crystal	space group	system	theory	vacuum work function [eV]
Li(O<sub>2</sub>)<sub>4</sub>(02-21) surface	R-3m, #166	outermost layer 3 O (out of 4 O), subsurface 3 O (out of 4 O) and Li	r2SCAN	4.99